- amorphous 1:4:1 indium-gallium-zinc oxide, O atom (bonded to 1 In, 1 Ga and 1 Zn; 3.87 Å from the defect) at interstitial H (charge -1; as a hydroxyl; nearest metals Ga at 2.4 Å, Ga at 2.7 Å, In at 2.8 Å, In at 3.0 Å and Ga at 3.1 Å): HSE06 on r2SCAN geometries (remark: such values missed their lab check; a learned potential made the glass; metals trap two of the electrons, and in HSE06 such forms are almost never as stable as charge +1) electric quadrupole coupling constant C_Q of the O-17 nucleus 5.45 MHz
- amorphous In-Ga oxide (In:Ga = 1:5), O atom (bonded to 1 In and 2 Ga at 1.91 to 2.14 Å), defect-free, quenched sample 8: HSE06 on r2SCAN geometries (remark: such values missed their lab check; a learned potential made the glass) electric quadrupole coupling constant C_Q of the O-17 nucleus 6.22 MHz
- amorphous 10:1:1 indium-gallium-zinc oxide, O atom (bonded to 3 In; 2.73 Å from the defect) at an O vacancy (charge +2; the missing O was bonded to 2 In and 1 Zn; nearest metals In at 2.4 Å, Zn at 2.5 Å, In at 2.6 Å, In at 3.3 Å and In at 3.6 Å): DFT (r2SCAN) (remark: such values missed their lab check; a learned potential made the glass; the structure isn't a minimum in HSE06; includes a lasting rearrangement of the glass) electric quadrupole coupling constant C_Q of the O-17 nucleus 5.15 MHz, EFG tensor asymmetry 0.58
- amorphous In-Zn-O with In:Zn = 5:1, O atom (bonded to 4 In at 2.09 to 2.28 Å) (the higher in coupling of 2 such), defect-free quenched configuration #5: HSE06 on r2SCAN geometries (remark: such values missed their lab check; a learned potential made the glass) electric quadrupole coupling constant C_Q of the O-17 nucleus 2.46 MHz
- amorphous 3:2:1 indium-gallium-zinc oxide, O atom (bonded to 2 In and 2 Ga at 1.87 to 2.59 Å), defect-free quenched configuration #6: HSE06 on r2SCAN geometries (remark: such values missed their lab check; a learned potential made the glass) electric quadrupole coupling constant C_Q of the O-17 nucleus 3.51 MHz
- amorphous Ga-Zn oxide (Ga:Zn = 1:1), O atom (bonded to 2 Ga and 1 Zn; to 3 Ga and 1 Zn without the defect; 3.91 Å from the defect) at interstitial H (charge -1; as a hydroxyl; nearest metals Ga at 2.4 Å, Ga at 2.6 Å, Zn at 2.7 Å, Ga at 2.8 Å and Ga at 2.8 Å): DFT (r2SCAN) (remark: such values missed their lab check; a learned potential made the glass; metals trap two of the electrons) electric quadrupole coupling constant C_Q of the O-17 nucleus 5.35 MHz, EFG tensor asymmetry 0.20
- amorphous Ga-Zn oxide (Ga:Zn = 1:2), O atom (bonded to 2 Ga and 1 Zn; 3.73 Å from the defect) at an O vacancy holding two H (charge 0; as two H on metals; the missing O was bonded to 4 Zn; nearest metals Zn at 1.6 Å, Zn at 1.8 Å, Zn at 2.3 Å, Zn at 2.6 Å and Zn at 3.4 Å): HSE06 on r2SCAN geometries (remark: such values missed their lab check; a learned potential made the glass) electric quadrupole coupling constant C_Q of the O-17 nucleus 4.98 MHz
- amorphous In-Ga-Zn oxide (In:Ga:Zn = 1:2:1), O atom (bonded to 2 In, 1 Ga and 1 Zn; 3.90 Å from the defect) at interstitial H (charge -1; as a hydroxyl; nearest metals Zn at 2.5 Å, Zn at 2.5 Å, Ga at 2.6 Å, Ga at 2.6 Å and Ga at 2.9 Å): LAK on r2SCAN geometries (remark: such values missed their lab check; a learned potential made the glass; metals trap two of the electrons, and in HSE06 such forms are almost never as stable as charge +1; includes a lasting rearrangement of the glass) electric quadrupole coupling constant C_Q of the O-17 nucleus 3.09 MHz
- amorphous In-Zn-O with In:Zn = 1:2, O atom (bonded to 2 In and 2 Zn; 3.68 Å from the defect) at interstitial H (charge +1; as a hydroxyl; nearest metals Zn at 2.3 Å, In at 2.5 Å, In at 2.6 Å, In at 2.8 Å and In at 2.9 Å): DFT (r2SCAN) (remark: such values missed their lab check; a learned potential made the glass) electric quadrupole coupling constant C_Q of the O-17 nucleus 2.96 MHz, EFG tensor asymmetry 0.19
- amorphous 1:1:2 indium-gallium-zinc oxide, O atom (bonded to 1 In, 1 Ga and 1 Zn; to 2 In, 1 Ga and 1 Zn without the defect; 1.81 Å from the defect) at an O vacancy (charge +2; the missing O was bonded to 1 In, 1 Ga and 1 Zn; nearest metals In at 2.2 Å, Ga at 2.3 Å, Zn at 2.4 Å, Zn at 3.2 Å and Zn at 3.3 Å): HSE06 on r2SCAN geometries (remark: such values missed their lab check; a learned potential made the glass) electric quadrupole coupling constant C_Q of the O-17 nucleus 4.56 MHz
- amorphous 3:1:1 indium-gallium-zinc oxide, O atom (bonded to 3 In; 3.05 Å from the defect) at an O vacancy holding one H (charge +1; as H on metal; the missing O was bonded to 4 In; nearest metals In at 2.1 Å, In at 2.3 Å, In at 2.3 Å, In at 2.5 Å and In at 3.1 Å): HSE06 on r2SCAN geometries (remark: such values missed their lab check; a learned potential made the glass) electric quadrupole coupling constant C_Q of the O-17 nucleus 4.54 MHz
- amorphous In-Ga-Zn oxide (In:Ga:Zn = 1:3:6), O atom (bonded to 2 Ga and 1 Zn at 1.83 to 1.93 Å), defect-free, quenched sample 5: HSE06 on r2SCAN geometries (remark: such values missed their lab check; a learned potential made the glass) electric quadrupole coupling constant C_Q of the O-17 nucleus 4.92 MHz